First-principles data

Calculations on a Zn atom (bonded to 4 O; 3.62 Å from the defect) at an O vacancy holding one H (charge -1; as H on metal; the missing O was bonded to 3 In; nearest metals In at 2.1 Å, In at 2.1 Å, In at 2.3 Å, In at 3.5 Å and Zn at 3.5 Å) in amorphous In-Zn-O with In:Zn = 1:5 with r2SCAN (remark: not checked against measurements; a learned potential made the glass; it may ionize in a larger cell; metals trap two of the electrons, and in HSE06 such forms are almost never as stable as charge +1; without the cell's charged background, about 0.2 eV higher per unit of positive charge; with the core hole its sign may differ) yield a Zn 1s XPS binding energy shift (initial-state approximation) referenced to the mean of all Zn sites in the defect-free film of 0.11 eV and a Zn 1s binding energy shift without final-state effects, relative to the same atom in the absence of the defect of 0.00 eV.
With r2SCAN, we obtain for a Zn atom (bonded to 4 O; 3.26 Å from the defect) at interstitial H (charge -1; as a hydroxyl; nearest metals In at 2.6 Å, Zn at 2.6 Å, In at 2.6 Å, In at 2.6 Å and Zn at 2.7 Å) in non-crystalline In–Ga–Zn oxide with [In]:[Ga]:[Zn] = 2:1:1 (remark: not checked against measurements; a learned potential made the glass; it may ionize in a larger cell; metals trap two of the electrons, and in HSE06 such forms are almost never as stable as charge +1; without the cell's charged background, about 0.2 eV higher per unit of positive charge; with the core hole its sign may differ) a Zn 1s XPS binding energy shift (initial-state approximation) referenced to the mean of all Zn sites in the defect-free film of 0.07 eV and a Zn 1s binding energy shift without final-state effects, relative to the same atom in the absence of the defect of -0.03 eV.
Calculations on a Zn atom (with a share of the trapped electrons; neighbours O at 1.97, 2.01 and 2.03 Å; nearest metal In at 2.56 Å; 4.76 Å from the defect) at interstitial H (charge -1; as a hydroxyl; nearest metals In at 2.2 Å, Zn at 2.4 Å, Zn at 2.5 Å, In at 2.5 Å and In at 2.9 Å) in non-crystalline In–Ga–Zn oxide with [In]:[Ga]:[Zn] = 5:1:6 with r2SCAN (remark: not checked against measurements; a learned potential made the glass; metals trap two of the electrons, and in HSE06 such forms are almost never as stable as charge +1; includes a lasting rearrangement of the glass; without the cell's charged background, about 0.2 eV higher per unit of positive charge; with the core hole its sign may differ) yield a Zn 1s XPS binding energy shift (initial-state approximation) referenced to the mean of all Zn sites in the defect-free film of 0.71 eV and a Zn 1s binding energy shift without final-state effects, relative to the same atom in the absence of the defect of 0.18 eV.
Calculations on a Zn atom (bonded to 4 O; 3.33 Å from the defect) at an O vacancy (charge 0; the missing O was bonded to 3 In; nearest metals In at 1.5 Å, In at 2.1 Å, In at 2.5 Å, Zn at 2.8 Å and Zn at 3.3 Å) in non-crystalline In–Ga–Zn oxide with [In]:[Ga]:[Zn] = 4:2:3 with r2SCAN (remark: not checked against measurements; a learned potential made the glass; with the core hole its sign may differ) yield a Zn 1s XPS binding energy shift (initial-state approximation) referenced to the mean of all Zn sites in the defect-free film of 0.31 eV and a Zn 1s binding energy shift without final-state effects, relative to the same atom in the absence of the defect of 0.05 eV.
Calculations on a Zn atom (bonded to 5 O; 3.98 Å from the defect) at an O vacancy (charge 0; the missing O was bonded to 2 In and 2 Zn; nearest metals Zn at 1.8 Å, In at 1.9 Å, Zn at 2.2 Å, In at 2.5 Å and In at 2.9 Å) in non-crystalline In–Ga–Zn oxide with [In]:[Ga]:[Zn] = 2:1:2 with r2SCAN (remark: not checked against measurements; a learned potential made the glass; it may ionize in a larger cell; with the core hole its sign may differ) yield a Zn 1s XPS binding energy shift (initial-state approximation) referenced to the mean of all Zn sites in the defect-free film of -0.38 eV and a Zn 1s binding energy shift without final-state effects, relative to the same atom in the absence of the defect of -0.01 eV.
Calculations on a Zn atom (bonded to 4 O; 2.49 Å from the defect) at an O vacancy holding two H (charge +2; as one H on metal and a hydroxyl; the missing O was bonded to 1 Ga and 2 Zn; nearest metals Ga at 1.8 Å, Zn at 1.9 Å, Zn at 2.9 Å, Ga at 3.3 Å and Zn at 3.4 Å) in non-crystalline In–Ga–Zn oxide with [In]:[Ga]:[Zn] = 1:1:4 with r2SCAN (remark: not checked against measurements; a learned potential made the glass; without the cell's charged background, about 0.2 eV higher per unit of positive charge; with the core hole its sign may differ) yield a Zn 1s XPS binding energy shift (initial-state approximation) referenced to the mean of all Zn sites in the defect-free film of 0.60 eV and a Zn 1s binding energy shift without final-state effects, relative to the same atom in the absence of the defect of 0.28 eV.
Calculations on a Zn atom (bonded to 4 O; 3.50 Å from the defect) at an O vacancy (charge +2; the missing O was bonded to 1 Ga and 3 Zn; nearest metals Zn at 1.9 Å, Zn at 2.4 Å, Ga at 2.8 Å, Zn at 3.0 Å and Zn at 3.1 Å) in non-crystalline In–Ga–Zn oxide with [In]:[Ga]:[Zn] = 1:3:6 with r2SCAN (remark: not checked against measurements; a learned potential made the glass; without the cell's charged background, about 0.2 eV higher per unit of positive charge; with the core hole its sign may differ) yield a Zn 1s XPS binding energy shift (initial-state approximation) referenced to the mean of all Zn sites in the defect-free film of 0.19 eV and a Zn 1s binding energy shift without final-state effects, relative to the same atom in the absence of the defect of 0.26 eV.
With r2SCAN, we obtain for a Zn atom (with a share of the trapped electrons; neighbours O at 1.97, 2.06 and 2.09 Å; nearest metal In at 2.58 Å; 2.43 Å from the defect) at interstitial H (charge -1; as a hydroxyl; nearest metals Zn at 2.4 Å, Zn at 2.5 Å, Zn at 2.7 Å, In at 3.2 Å and Ga at 3.3 Å) in low-density amorphous InGaZnO₄ (5.53 g/cm³) (remark: not checked against measurements; a learned potential made the glass; it may ionize in a larger cell; metals trap two of the electrons, and in HSE06 such forms are almost never as stable as charge +1; includes a lasting rearrangement of the glass; without the cell's charged background, about 0.2 eV higher per unit of positive charge; with the core hole its sign may differ) a Zn 1s XPS binding energy shift (initial-state approximation) referenced to the mean of all Zn sites in the defect-free film of 0.58 eV and a Zn 1s binding energy shift without final-state effects, relative to the same atom in the absence of the defect of 0.35 eV.